At the PBEsol+DMFT level, LaCo2PtAl2 [No. 66] shows a maximum dynamically screened moment of a d shell in the paramagnetic state of 0.322 μB, a largest equal-time local magnetic moment of any d shell of 1.446 μB and a quasiparticle mass enhancement of 1.440.
At the PBEsol+DMFT level, V2Se3 [No. 167] (remark: not the ground state) shows a maximum dynamically screened moment of a d shell in the paramagnetic state of 1.152 μB, a largest equal-time local magnetic moment of any d shell of 2.132 μB and a quasiparticle mass enhancement of 2.454.
According to PBEsol+DMFT, Co2Zn2Si [No. 164] (in the unit cell of Co2Al2Si) has a maximum dynamically screened moment of a d shell in the paramagnetic state of 0.134 μB, a largest equal-time local magnetic moment of any d shell of 1.328 μB and a quasiparticle mass enhancement of 1.313.
At the PBEsol+DMFT level, D022 VPt3 [No. 139] (+1.5% strain along [110], no Poisson relaxation) shows a maximum dynamically screened moment of a d shell in the paramagnetic state of 0.680 μB, a largest equal-time local magnetic moment of any d shell of 1.986 μB and a quasiparticle mass enhancement of 1.411.
At the PBEsol+DMFT level, Pt2Ni2CuRu3 [No. 69] shows a maximum dynamically screened moment of a d shell in the paramagnetic state of 0.392 μB, a largest equal-time local magnetic moment of any d shell of 1.606 μB and a quasiparticle mass enhancement of 1.364.
According to PBEsol+DMFT, molybdenum (Mo) has a maximum dynamically screened moment of a d shell in the paramagnetic state of 0.004 μB, a largest equal-time local magnetic moment of any d shell of 1.748 μB and a quasiparticle mass enhancement of 1.100.
According to PBEsol+DMFT, Mn3ZnS2Te2 [No. 6] (sheared by +2.4% between the [001] and [010] axes) has a maximum dynamically screened moment of a d shell in the paramagnetic state of 4.825 μB and a largest equal-time local magnetic moment of any d shell of 4.843 μB.
According to PBEsol+DMFT, pyrite palladium diselenide has a maximum dynamically screened moment of a d shell in the paramagnetic state of 0.073 μB, a largest equal-time local magnetic moment of any d shell of 0.895 μB and a quasiparticle mass enhancement of 1.085.
At the PBEsol+DMFT level, AlNiCu4 [P4/mmm] shows a maximum dynamically screened moment of a d shell in the paramagnetic state of 0.148 μB, a largest equal-time local magnetic moment of any d shell of 0.977 μB and a quasiparticle mass enhancement of 1.376.
At the PBEsol+DMFT level, molybdenum disilicide (MoSi2) [No. 123] shows a maximum dynamically screened moment of a d shell in the paramagnetic state of 0.131 μB, a largest equal-time local magnetic moment of any d shell of 1.698 μB and a quasiparticle mass enhancement of 1.080.
At the PBEsol+DMFT level, TiTaSi [No. 129] shows a maximum dynamically screened moment of a d shell in the paramagnetic state of 0.131 μB, a largest equal-time local magnetic moment of any d shell of 1.627 μB and a quasiparticle mass enhancement of 1.118.
According to PBEsol+DMFT, Zr3TiO [No. 221] has a maximum dynamically screened moment of a d shell in the paramagnetic state of 0.263 μB, a largest equal-time local magnetic moment of any d shell of 1.660 μB and a quasiparticle mass enhancement of 1.125.
At the PBEsol+DMFT level, MnRh [No. 51] shows a maximum dynamically screened moment of a d shell in the paramagnetic state of 2.427 μB and a largest equal-time local magnetic moment of any d shell of 3.011 μB.
According to PBEsol+DMFT, VSnS2Se2 [P-3m1] (+2% biaxial strain in the (0001) plane, other dimensions held) has a maximum dynamically screened moment of a d shell in the paramagnetic state of 1.072 μB, a largest equal-time local magnetic moment of any d shell of 2.015 μB and a quasiparticle mass enhancement of 2.037.
At the PBEsol+DMFT level, Nb2Ni [No. 69] shows a maximum dynamically screened moment of a d shell in the paramagnetic state of 0.110 μB, a largest equal-time local magnetic moment of any d shell of 1.741 μB and a quasiparticle mass enhancement of 1.204.
According to PBEsol+DMFT, NiCuAl [Imm2] has a maximum dynamically screened moment of a d shell in the paramagnetic state of 0.066 μB, a largest equal-time local magnetic moment of any d shell of 0.941 μB and a quasiparticle mass enhancement of 1.210.
According to PBEsol+DMFT, Cu3Au-type MnZn3 (remark: not the ground state) has a maximum dynamically screened moment of a d shell in the paramagnetic state of 2.533 μB and a largest equal-time local magnetic moment of any d shell of 2.897 μB.
According to PBEsol+DMFT, MnIr3 [No. 123] (remark: not the ground state) has a maximum dynamically screened moment of a d shell in the paramagnetic state of 1.628 μB, a largest equal-time local magnetic moment of any d shell of 2.560 μB and a quasiparticle mass enhancement of 2.294.
According to PBEsol+DMFT, MnRh2Ga [No. 225] has a maximum dynamically screened moment of a d shell in the paramagnetic state of 3.895 μB and a largest equal-time local magnetic moment of any d shell of 4.013 μB.
At the PBEsol+DMFT level, fluorite-type cobalt disilicide [No. 225] (+1% (001) biaxial strain) shows a maximum dynamically screened moment of a d shell in the paramagnetic state of 0.055 μB, a largest equal-time local magnetic moment of any d shell of 1.277 μB and a quasiparticle mass enhancement of 1.112.
According to PBEsol+DMFT, Ba2V2Se2OF2 [I4/mmm] (+0.75% uniaxial strain along [100]) (remark: not the ground state) has a maximum dynamically screened moment of a d shell in the paramagnetic state of 2.913 μB and a largest equal-time local magnetic moment of any d shell of 3.015 μB.
At the PBEsol+DMFT level, FeB [Cmcm] (+4.5% shear strain between [100] and [001]) shows a maximum dynamically screened moment of a d shell in the paramagnetic state of 0.982 μB, a largest equal-time local magnetic moment of any d shell of 1.925 μB and a quasiparticle mass enhancement of 2.735.
According to PBEsol+DMFT, Co2Al3 [No. 139] has a maximum dynamically screened moment of a d shell in the paramagnetic state of 0.301 μB, a largest equal-time local magnetic moment of any d shell of 1.336 μB and a quasiparticle mass enhancement of 1.605.
At the PBEsol+DMFT level, CoAl2 [No. 225] shows a maximum dynamically screened moment of a d shell in the paramagnetic state of 0.124 μB, a largest equal-time local magnetic moment of any d shell of 1.304 μB and a quasiparticle mass enhancement of 1.256.